When PtBi2Se [R-3m] is calculated with r²SCAN+rVV10, the ωp is 7.26 eV, the RMS Fermi velocity is 11.0 ×10⁵ m/s, the resistivity–mean free path product (ρλ) is 10.7 ×10⁻¹⁶ Ω m², the ħω_p,min is 7.24 eV, the maximum plasma frequency is 7.27 eV and the best-axis ρλ is 10.4 ×10⁻¹⁶ Ω m².
We ran DFT-r2SCAN on tetragonal Ir9Ta2Hf [P4/mmm, no. 123] and found that its volume-normalized absorption cross section of a small nanosphere in water (400–700 nm) is 6.4 μm²/μm³ and its volume-normalized absorption cross section of a small nanosphere in water (700–1350 nm) is 4.4 μm²/μm³.
We ran DFT-r2SCAN on LaNi2Sn [Pnma] and found that its magnitude of the Ni quadrupole coupling constant is 18.4 MHz, its highest zero-field quadrupole resonance frequency of the Ni nuclei is 9.51 MHz, its Sn-site Vzz is 11.8 ×10²¹ V/m² and its ηQ(Sn) is 0.35.
When monoclinic ZnPt8Rh2 [C2/m, no. 12] is calculated with DFT-r2SCAN, the bulk modulus B is 249 GPa.
When orthorhombic MgCaGe2 [Pnma, no. 62] is calculated with DFT-r2SCAN, the avg. Bader charge (Ca) is 1.37 e, the avg. Bader charge (Mg) is 1.52 e and the avg. Bader charge (Ge) is -1.44 e.
We ran DFT-r2SCAN on monoclinic GaCaBaF7 [P2/c, no. 13] and found that its electron occupation of the 5p subshell per barium atom is 5.9, its barium 5p band centre (filled states only, valence band top at zero) is -8.56 eV, its electron occupation of the 4s subshell per gallium atom is 0.4, its gallium 4s band centre (filled states only, valence band top at zero) is -5.02 eV, its electron occupation of the 4p subshell per gallium atom is 0.6 and its gallium 4p band centre (filled states only, valence band top at zero) is -3.19 eV.
We ran DFT-r2SCAN on tetragonal Pd5SbTe [P4/mmm, no. 123] and found that its ħω_p (intraband, unscreened) is 5.38 eV, its unscreened plasma energy (minimum over polarisation directions) is 4.89 eV, its first (lowest) plasmon energy is 14.96 eV, its negative of the ratio of the real to the imaginary part of the permittivity at 633 nm is 0.52, its solar absorptivity of the opaque material is 39 % and its visible light transmittance of a 10 nm film is 42 %.
When monoclinic Zn13Ru [C2/m, no. 12] is calculated with DFT-r2SCAN, the volume is 14.4 Å³ per atom.
When monoclinic Au2RhBa6 [P21/c, no. 14] is calculated with DFT-r2SCAN, the volume is 43.5 Å³ per atom.
When La6RuIrAu2 [P21/c] is calculated with DFT-r2SCAN, the DOS(EF) (with SOC) is 0.82 per eV per atom.
We ran DFT-r2SCAN on Sc3Pd2Cu [P-3m1] and found that its ωp is 5.21 eV, its RMS Fermi velocity is 5.29 ×10⁵ m/s, its resistivity–mean free path product (ρλ) is 10.0 ×10⁻¹⁶ Ω m², its ħω_p,min is 5.12 eV, its maximum plasma frequency is 5.25 eV and its best-axis ρλ is 9.76 ×10⁻¹⁶ Ω m².
We ran r²SCAN+rVV10 on orthorhombic C4H9NO3 [P212121, no. 19] and found that its mean Bader basin volume V_Bader of C is 6.8 Å³, its mean Bader basin volume V_Bader of H is 4.6 Å³, its mean Bader basin volume V_Bader of O is 17.4 Å³ and its mean Bader basin volume V_Bader of N is 13.1 Å³.